Computed values

compound  space group  system  functional  result
V2Te  P4/nmm  P(Te) defect, sublattice concentration 1/8  HSE12  electronic density of states near the Fermi level (within about 0.4 eV) 0.478 states/eV per atom
RhCo3  P6_3/mmc  Rh(Co)^{0} defect, cell size N_atoms = 24  r2SCAN meta-GGA  electronic density of states near the Fermi level (within about 0.4 eV) 0.817 states/eV per atom; spin polarization near the Fermi level -58.02 %; net μ_spin per cell 37.68 μB; maximum local spin moment 2.022 μB
TiTaCo2  P4/mmm  -  DFT (PBEsol)  electronic density of states near the Fermi level (within about 0.4 eV) 0.852 states/eV per atom
Fe5Pt4Pd  C2/m  Pd(Pt)^{0} defect (next to 8 Fe and 4 Pt), cell size N_atoms = 30  OFR2  electronic density of states near the Fermi level (within about 0.4 eV) 0.670 states/eV per atom; spin polarization near the Fermi level -40.62 %; net μ_spin per cell 49.4 μB; maximum local spin moment 2.987 μB